Computed values

According to PBEsol, IrTiLiSi (F-43m) has a maximum zone-centre vibrational frequency of the computational cell of 486.8 cm⁻¹. At the r²SCAN level, SnHgAg2S2TeSe (Cm) shows a maximum zone-centre vibrational frequency of the computational cell of 305.5 cm⁻¹ and a formation energy referenced to the Fmm2 phases of Ag2HgSnS2Se2 and Ag2HgSnS2Te2 of -0.872 meV atom⁻¹. At the r²SCAN level, zircon-type scandium vanadate shows a maximum zone-centre vibrational frequency of the computational cell of 935.7 cm⁻¹. At the r2SCAN+rVV10 level, ReLi2Br2Cl4 (P-1) (remark: not the ground state) shows a maximum zone-centre vibrational frequency of the computational cell of 328.1 cm⁻¹, a largest on-site spin moment of 2.074 μ_B and a formation energy referenced to the R-3 phases of Li2ReCl6 and Li2ReBr6 of 3.226 meV atom⁻¹. According to r2SCAN+D3(BJ), ordered PtSe0.5S1.5 (P-3m1) has a maximum zone-centre vibrational frequency of the computational cell of 350.6 cm⁻¹ and a formation energy referenced to the P-3m1 phases of PtS2 and PtSe2 of 2.718 meV atom⁻¹. According to PBEsol, antiperovskite PbCa3O (Pm-3m) has a maximum zone-centre vibrational frequency of the computational cell of 335.8 cm⁻¹. According to PET-MAD-S 1.6 (machine-learned potential), Pd8Nb3Ti (Immm) has a maximum zone-centre vibrational frequency of the computational cell of 243.7 cm⁻¹. At the HSE06+D3 level, ordered AuAlSe1.5S0.5 (Pm) shows a maximum zone-centre vibrational frequency of the computational cell of 472.1 cm⁻¹ and a formation energy referenced to the Pccm phases of AuAlS2 and AuAlSe2 of 1.171 meV atom⁻¹. At the PBEsol level, Ag2Cs2Si3C (Pmm2) shows a maximum zone-centre vibrational frequency of the computational cell of 1190 cm⁻¹. At the HSE06 level, LuSc2InGaN5 (Imm2) shows a maximum zone-centre vibrational frequency of the computational cell of 672.1 cm⁻¹. At the r²SCAN level, BiSbF6 (Amm2) shows a maximum zone-centre vibrational frequency of the computational cell of 471.0 cm⁻¹. At the PBEsol level, indium arsenate (InAsO4) (Cmmm) shows a maximum zone-centre vibrational frequency of the computational cell of 766.2 cm⁻¹. At the r²SCAN level, Zn3SeS2 (Cc) shows a maximum zone-centre vibrational frequency of the computational cell of 326.2 cm⁻¹. At the r²SCAN level, BiZnK4Sb (R3m) shows a maximum zone-centre vibrational frequency of the computational cell of 271.4 cm⁻¹ and a formation energy referenced to the R-3m phases of K4ZnSb2 and K4ZnBi2 of 0.778 meV atom⁻¹. According to HSE06, Ga4InAlP2As4 (C222) has a maximum zone-centre vibrational frequency of the computational cell of 382.9 cm⁻¹ and a formation energy referenced to the I-4m2 phases of InGa2PAs2 and AlGa2PAs2 of 0.377 meV atom⁻¹. At the HSE06 level, Mg2CdZnSe4 (Cm) shows a maximum zone-centre vibrational frequency of the computational cell of 296.4 cm⁻¹ and a formation energy referenced to the Cm phases of Cd3ZnSe4 and Mg3ZnSe4 of 2.289 meV atom⁻¹. According to r²SCAN, Ra2Rb2SO2 (C2/m) has a maximum zone-centre vibrational frequency of the computational cell of 333.4 cm⁻¹ and a formation energy referenced to the C2/m phases of Rb2Ra2O3 and Rb2Ra2S3 of -7.821 meV atom⁻¹. At the HSE06 level, In3GaGe4O14 (R-3m) shows a maximum zone-centre vibrational frequency of the computational cell of 851.2 cm⁻¹. According to r2SCAN+D3(BJ)-ATM, MgLiVO4 (Cmcm) has a maximum zone-centre vibrational frequency of the computational cell of 923.4 cm⁻¹. At the HSE06 level, Sr3BaAsSe2I (Pm) shows a maximum zone-centre vibrational frequency of the computational cell of 157.7 cm⁻¹ and a formation energy referenced to the P2/m phases of Ba4AsSe2I and Sr4AsSe2I of 7.271 meV atom⁻¹. At the PET-MAD-S 1.6 (machine-learned potential) level, cubic zirconium dioxide shows a maximum zone-centre vibrational frequency of the computational cell of 689.5 cm⁻¹. At the r²SCAN level, ordered Na0.5Li0.5Cl0.5Br0.5 (Pmm2) shows a maximum zone-centre vibrational frequency of the computational cell of 324.9 cm⁻¹ and a formation energy referenced to the P-4m2 phases of Li2ClBr and Na2ClBr of 10.69 meV atom⁻¹. At the r²SCAN level, MnRb2I4 (I4/mmm) (-2.25% biaxial strain parallel to (001)) shows a maximum zone-centre vibrational frequency of the computational cell of 167.6 cm⁻¹, a largest on-site spin moment of 4.538 μ_B, a ΔE vs. the undeformed cell of 3.937 meV atom⁻¹ and an average in-plane stress (σxx + σyy)/2 (tensile > 0) of -0.685 GPa. According to HSE06+D3(BJ), VMgBr4 (P2/m) has a maximum zone-centre vibrational frequency of the computational cell of 295.4 cm⁻¹ and a largest on-site spin moment of 2.706 μ_B. According to PBEsol, BiZn2Ca2Ba2As3 (Cm) has a maximum zone-centre vibrational frequency of the computational cell of 227.7 cm⁻¹ and a formation energy referenced to the Cmc21 phases of BaCaZnBi2 and BaCaZnAs2 of 23.51 meV atom⁻¹. According to r2SCAN+D4, Ca2RbO6I (R-3) has a maximum zone-centre vibrational frequency of the computational cell of 740.4 cm⁻¹. According to r2SCAN+D3(BJ), Sr2TeCl2 (P-3m1) has a maximum zone-centre vibrational frequency of the computational cell of 195.6 cm⁻¹. At the r²SCAN level, Pb5SnSiO8 (Imm2) shows a maximum zone-centre vibrational frequency of the computational cell of 834.5 cm⁻¹. According to CHGNet 0.3.0 (machine-learned potential), cobalt monogermanide (CoGe) (Pnma) (using the CoSi cell parameters) has a maximum zone-centre vibrational frequency of the computational cell of 338.1 cm⁻¹. According to r²SCAN, BiMg4Sr2Sb3 (Amm2) has a maximum zone-centre vibrational frequency of the computational cell of 310.0 cm⁻¹. According to B3LYP, Ga3BN4 (P-43m) has a maximum zone-centre vibrational frequency of the computational cell of 746.6 cm⁻¹ and a formation energy referenced to the F-43m phases of GaN and BN of 223.7 meV atom⁻¹. At the r²SCAN level, ordered In0.5Ga0.5AsO4 (C2) shows a maximum zone-centre vibrational frequency of the computational cell of 940.6 cm⁻¹.